An O atom (neighbours Ga at 1.85 Å (which has 4 O), Ga at 1.90 Å (3 O), In at 2.14 Å (6 O); 2.48 Å from the defect) at an O vacancy with one H 2.3 Å away (charge 0; as H on metal; the missing O was bonded to 1 In and 2 Ga; the metals nearest to the vacant site are Ga at 1.7 Å, Ga at 2.0 Å, In at 2.2 Å, Zn at 3.1 Å and Ga at 3.2 Å) in a-InGaZnO (In:Ga:Zn = 1:4:1) was studied in r2SCAN meta-GGA (remark: a learned potential made the glass; this form is never the stable one in HSE06), where its integrated s spin density within the atom's PAW sphere equals 0.003 electrons and its p spin population ρ_p inside the atom's PAW sphere equals 0.038 electrons.